First-principles data

Q: What does DFT-HSE06 give for B3Al3P2Sb4 (P3m1)?
A: The volume is 19.6 Å³/atom.

Task: estimate the DFT-r2SCAN result for Y2ZrO5 (Cmcm).
Answer: volume 14.1 Å³/atom